Computed values

aluminum vanadium oxide AlVO₃ (P2₁/m, no. 11) | r2SCAN+U (remark: without LO-TO splitting) | maximum zone-center phonon frequency (no LO-TO splitting): 865 1/cm